DFT results

With PBEsol + Boltzmann transport with electron-phonon scattering, we obtain for YAg2In (space group Fm-3m) (remark: the same calculation in r2SCAN missed its lab check) a phonon-limited resistivity at 295 K of 20.0 μΩ cm and an electron mean free path at 295 K, as ρλ over the phonon-limited resistivity of 7.76 nm.
With PBEsol + Boltzmann transport, we obtain for CaNi2Si (space group #194) (remark: the same calculation in r2SCAN missed its lab check) a phonon-limited resistivity at 295 K (along a) of 8.04 μΩ cm, a phonon-limited resistivity at 295 K (along c) of 42.6 μΩ cm and a phonon-limited resistivity at 295 K (averaged over directions) of 11.0 μΩ cm.
Calculations on Hf2Pd (space group I4/mmm) with PBEsol + Boltzmann transport with electron-phonon scattering (remark: the same calculation in r2SCAN missed its lab check) yield a phonon-limited resistivity at 295 K (along a) of 14.8 μΩ cm, a phonon-limited resistivity at 295 K (along c) of 16.7 μΩ cm, a phonon-limited resistivity at 295 K (from the conductivity's mean over directions) of 15.4 μΩ cm and an electron mean free path at 295 K, as ρλ over the phonon-limited resistivity of 7.80 nm.
With PBEsol + Boltzmann transport with electron-phonon scattering, we obtain for LiPdH (space group #123) (remark: the same calculation in r2SCAN missed its lab check) a phonon-limited resistivity at 295 K (along a) of 7.23 μΩ cm, a phonon-limited resistivity at 295 K (along c) of 6.37 μΩ cm, a phonon-limited resistivity at 295 K (from the conductivity's mean over directions) of 6.92 μΩ cm and an electron mean free path at 295 K, as ρλ over the phonon-limited resistivity of 20.6 nm.
With RPBE + Boltzmann transport with electron-phonon scattering, we obtain for CsCl-type ScRu (remark: the same calculation in r2SCAN missed its lab check) a phonon-limited resistivity at 295 K of 8.58 μΩ cm and an electron mean free path at 295 K, as ρλ over the phonon-limited resistivity of 7.49 nm.
With RPBE + Boltzmann transport with electron-phonon scattering, we obtain for CsCl-type LaIn (space group #221) (remark: the same calculation in r2SCAN missed its lab check; the lattice has imaginary phonons at 295 K in one or more functionals) a phonon-limited resistivity at 295 K of 40.1 μΩ cm and an electron mean free path at 295 K, as ρλ over the phonon-limited resistivity of 7.46 nm.
Calculations on LiCu2Si (space group #225) with r2SCAN + Boltzmann transport with electron-phonon scattering (remark: this method missed its lab check) yield a phonon-limited resistivity at 295 K of 5.31 μΩ cm and an electron mean free path at 295 K, as ρλ over the phonon-limited resistivity of 17.2 nm.
Calculations on Nb2GaC MAX phase with r2SCAN + Boltzmann transport with electron-phonon scattering (remark: this method missed its lab check) yield a phonon-limited resistivity at 295 K (along a) of 18.6 μΩ cm, a phonon-limited resistivity at 295 K (along c) of 51.4 μΩ cm, a phonon-limited resistivity at 295 K (from the conductivity's mean over directions) of 23.7 μΩ cm and an electron mean free path at 295 K, as ρλ over the phonon-limited resistivity of 5.44 nm.
With r2SCAN + Boltzmann transport with electron-phonon scattering, we obtain for ZrAl3-type Pd3In (space group I4/mmm) (remark: this method missed its lab check) a phonon-limited resistivity at 295 K (along a) of 8.34 μΩ cm, a phonon-limited resistivity at 295 K (along c) of 9.46 μΩ cm, a phonon-limited resistivity at 295 K (from the conductivity's mean over directions) of 8.68 μΩ cm and an electron mean free path at 295 K, as ρλ over the phonon-limited resistivity of 35.8 nm.
With r2SCAN + Boltzmann transport with electron-phonon scattering, we obtain for Na (space group Im-3m) a phonon-limited resistivity at 295 K of 2.96 μΩ cm and an electron mean free path at 295 K, as ρλ over the phonon-limited resistivity of 48.2 nm.
Calculations on MgAlSi (space group #62) with PBEsol + Boltzmann transport (remark: the same calculation in r2SCAN missed its lab check) yield a phonon-limited resistivity at 295 K (along a) of 28.4 μΩ cm, a phonon-limited resistivity at 295 K (along b) of 7.38 μΩ cm, a phonon-limited resistivity at 295 K (along c) of 9.88 μΩ cm and a phonon-limited resistivity at 295 K (averaged over directions) of 11.0 μΩ cm.
With RPBE + Boltzmann transport, we obtain for α-Rh2As (remark: the same calculation in r2SCAN missed its lab check) a phonon-limited resistivity at 295 K of 5.02 μΩ cm, a phonon-limited resistivity at 373 K of 6.45 μΩ cm and a phonon-limited resistivity at 673 K of 11.9 μΩ cm.
Calculations on B2 ScAl (space group Pm-3m) with PBEsol + Boltzmann transport (remark: the same calculation in r2SCAN missed its lab check) yield a phonon-limited resistivity at 295 K of 15.3 μΩ cm, a phonon-limited resistivity at 373 K of 20.0 μΩ cm and a phonon-limited resistivity at 673 K of 37.9 μΩ cm.
With RPBE + Boltzmann transport, we obtain for Al8Mo3 (space group #12) (remark: the same calculation in r2SCAN missed its lab check; it has a gap in HSE06, so may be no metal) a phonon-limited resistivity at 295 K (xx, along a) of 196 μΩ cm, a phonon-limited resistivity at 295 K (yy, along b) of 372 μΩ cm, a phonon-limited resistivity at 295 K (zz) of 208 μΩ cm, a phonon-limited resistivity at 295 K (xz) of -51.1 μΩ cm and a phonon-limited resistivity at 295 K (averaged over directions) of 226 μΩ cm.
With r2SCAN + Boltzmann transport, we obtain for TiRh3 (space group Pm-3m) (remark: this method missed its lab check) a phonon-limited resistivity at 295 K of 11.9 μΩ cm, a phonon-limited resistivity at 373 K of 15.4 μΩ cm and a phonon-limited resistivity at 673 K of 28.5 μΩ cm.
With r2SCAN + Boltzmann transport with electron-phonon scattering, we obtain for Ni2In3 (space group P-3m1) (remark: this method missed its lab check) a phonon-limited resistivity at 295 K (along a) of 6.37 μΩ cm, a phonon-limited resistivity at 295 K (along c) of 9.38 μΩ cm, a phonon-limited resistivity at 295 K (from the conductivity's mean over directions) of 7.14 μΩ cm and an electron mean free path at 295 K, as ρλ over the phonon-limited resistivity of 20.5 nm.
With r2SCAN + Boltzmann transport with electron-phonon scattering, we obtain for L12-ordered CuAu3 (remark: this method missed its lab check) a phonon-limited resistivity at 295 K of 4.93 μΩ cm and an electron mean free path at 295 K, as ρλ over the phonon-limited resistivity of 20.7 nm.
Calculations on SrPb (space group #63) (unit cell chosen so that c < a < b) with RPBE + Boltzmann transport with electron-phonon scattering (remark: the same calculation in r2SCAN missed its lab check) yield a phonon-limited resistivity at 295 K (along a) of 40.6 μΩ cm, a phonon-limited resistivity at 295 K (along b) of 70.4 μΩ cm, a phonon-limited resistivity at 295 K (along c) of 28.3 μΩ cm, a phonon-limited resistivity at 295 K (from the conductivity's mean over directions) of 40.5 μΩ cm and an electron mean free path at 295 K, as ρλ over the phonon-limited resistivity of 8.20 nm.
With RPBE + Boltzmann transport, we obtain for HfIr3 (space group Pm-3m) (remark: the same calculation in r2SCAN missed its lab check) a phonon-limited resistivity at 295 K of 12.5 μΩ cm, a phonon-limited resistivity at 373 K of 15.7 μΩ cm and a phonon-limited resistivity at 673 K of 28.1 μΩ cm.
With PBEsol + Boltzmann transport with electron-phonon scattering, we obtain for face-centered cubic Au a phonon-limited resistivity at 295 K of 2.35 μΩ cm and an electron mean free path at 295 K, as ρλ over the phonon-limited resistivity of 35.6 nm.
With PBEsol + Boltzmann transport with electron-phonon scattering, we obtain for PtCu3 (space group #221) (remark: the same calculation in r2SCAN missed its lab check) a phonon-limited resistivity at 295 K of 3.33 μΩ cm and an electron mean free path at 295 K, as ρλ over the phonon-limited resistivity of 25.9 nm.
With RPBE + Boltzmann transport with electron-phonon scattering, we obtain for AgAuZn2 (space group Fm-3m) (remark: the same calculation in r2SCAN missed its lab check) a phonon-limited resistivity at 295 K of 8.52 μΩ cm and an electron mean free path at 295 K, as ρλ over the phonon-limited resistivity of 10.4 nm.
Calculations on Pt2CuAl (space group #123) with RPBE + Boltzmann transport with electron-phonon scattering (remark: the same calculation in r2SCAN missed its lab check) yield a phonon-limited resistivity at 295 K (along a) of 14.3 μΩ cm, a phonon-limited resistivity at 295 K (along c) of 10.2 μΩ cm, a phonon-limited resistivity at 295 K (from the conductivity's mean over directions) of 12.6 μΩ cm and an electron mean free path at 295 K, as ρλ over the phonon-limited resistivity of 17.1 nm.
Calculations on epsilon-NiIn with r2SCAN + Boltzmann transport (remark: this method missed its lab check) yield a phonon-limited resistivity at 295 K (along a) of 24.6 μΩ cm, a phonon-limited resistivity at 295 K (along c) of 3.46 μΩ cm and a phonon-limited resistivity at 295 K (averaged over directions) of 8.09 μΩ cm.